Simulation summary

crystal, system, method, remark, Maxwellian electron-impact ionization rate coefficient at T_e = 2 eV [m³/s], Maxwellian electron-impact ionization rate coefficient at T_e = 3 eV [m³/s], Maxwellian electron-impact ionization rate coefficient at T_e = 5 eV [m³/s], Maxwellian electron-impact ionization rate coefficient at T_e = 10 eV [m³/s]
gaseous Rh(hfac)(cod), "name: (1,5-cyclooctadiene)(hexafluoroacetylacetonato)rhodium", binary-encounter-Bethe (BEB) theory on Hartree-Fock orbitals with an ωB97M-V threshold, not checked against measurements; Hartree-Fock's electronic state may differ from DFT's, 8.1e-16, 5.9e-15, 3.8e-14, 2.2e-13
gaseous AlH2(AsH3), name: (arsine)dihydridoaluminium, binary-encounter-Bethe (BEB) theory on Hartree-Fock orbitals with an ωB97M-V threshold, not checked against measurements, 1.3e-15, 6.1e-15, 2.5e-14, 9.6e-14
gaseous Mg(OH)(OtBu), name: (tert-butoxo)(hydroxo)magnesium, binary-encounter-Bethe (BEB) theory on Hartree-Fock orbitals with an ωB97M-V threshold, not checked against measurements, 3.8e-16, 3.1e-15, 2.1e-14, 1.1e-13
gaseous YCl2(NCO), name: dichloro(isocyanato)yttrium, binary-encounter-Bethe (BEB) theory on Hartree-Fock orbitals with an ωB97M-V threshold, not checked against measurements; Hartree-Fock's electronic state may differ from DFT's, 2e-16, 2.1e-15, 1.6e-14, 9e-14